According to MACE-MPA-0 (machine-learned potential), trigonal YAlN₂ in P3m1, trigonal has a second-order elastic constant C44 of 99.31 GPa, a polycrystalline Poisson's ratio ν (Hill average) of 0.298, a polycrystalline P-wave velocity of 7.517 km s⁻¹, a shear sound speed (polycrystalline) of 4.029 km s⁻¹ and a θD^el of 592.0 K.
According to GGA-PBE, cubic palladium (Pd) in Fm-3m, cubic has a second-order elastic constant C44 of 63.05 GPa, a polycrystalline Poisson's ratio ν (Hill average) of 0.382, a polycrystalline P-wave velocity of 4.423 km s⁻¹, a shear sound speed (polycrystalline) of 1.934 km s⁻¹ and a θD^el of 261.7 K. When it is measured, the C44 is 72 GPa (single crystal), the Poisson's ratio is 0.39 (fcc), the longitudinal speed of sound is 4.54 km/s (fcc, 293 K), the transverse speed of sound is 1900 m/s (fcc) and the Debye temperature is 275 K (fcc, calorimetric, approximate).
According to CHGNet 0.3.0 (machine-learned potential), trigonal MgBe₂As₂ in P-3m1, trigonal (in the MgBe₂P₂ lattice) has a second-order elastic constant C44 of 26.14 GPa, a polycrystalline Poisson's ratio ν (Hill average) of 0.438, a polycrystalline P-wave velocity of 5.003 km s⁻¹, a shear sound speed (polycrystalline) of 1.658 km s⁻¹ and a θD^el of 231.0 K.
According to SevenNet-0 (machine-learned potential), CoPdGe in P4/nmm has a second-order elastic constant C44 of 24.56 GPa, a polycrystalline Poisson's ratio ν (Hill average) of 0.409, a polycrystalline P-wave velocity of 4.616 km s⁻¹, a shear sound speed (polycrystalline) of 1.809 km s⁻¹ and a θD^el of 255.1 K.